DFT results

gamma′-AlNi3 (No. 221) by DFT-LDA => volume per atom 10.5 Å3/atom